Compound & System & Functional & Remark & Result \\
\hline
mono-F-terminated Ge(110), one F per top-layer Ge & etch step (*Ge)(*GeF)2GeF + MeOH(g) → (*Ge)(*GeF)2Ge(OCH3) + HF(g) (MeOH replacing F), 1.36 nm² cell & RPBE//r2SCAN+rVV10 & not checked against measurements & pre-reaction adsorption energy, negative for a bound state -0.12 eV; ΔE (separated reactants → separated products) 0.22 eV; ΔE_rxn (separated reactants → adsorbed products, before desorption) 0.31 eV; product desorption energy -0.09 eV \\
OH-terminated α-cristobalite SiO₂(101), 4.9 single SiOH/nm² & reaction O-H* + Fe(iPr-amd)2 → O-Fe(iPr-amd)* + HiPr-amd (first ligand exchange; iPr-amd = N,N'-diisopropylacetamidinato), 1.63 nm² cell & RPBE//r2SCAN+rVV10 & not checked against measurements & adsorption energy prior to reaction, negative for binding 0.70 eV; energy of the separated products relative to the separated reactants 0.19 eV; energy change from the separated reactants to the separated products, at the energetically preferred site found 0.16 eV; ΔE_rxn from the separated reactants to the adsorbed products, prior to desorption 0.30 eV; desorption energy of the gaseous product -0.11 eV \\